## As dangling bond backed by one each of As, Ga and In, with a NH₂ group added, near the interface of Al₂O₃ on As-terminated In₀.₅Ga₀.₅As(001), 1.3 Å deep in In₀.₅Ga₀.₅As, measured from interface 2, its As-terminated (001) bottom face adjoining Al₂O₃
r2SCAN results
remark: one site in one model; the site was built around H, so may be tight; a lower structure may be missing; the passivant also bonds to other atoms; its depth differs with its charge; not checked against measurements
ΔE of passivation with N₂ and H₂ molecular references at EF = E_midgap(In₀.₅Ga₀.₅As), negative = exothermic: -1.05 eV
passivation reaction energy (negative if exothermic) from NH₃, releasing 1/2 H₂, Fermi level at mid-gap of In₀.₅Ga₀.₅As: -0.06 eV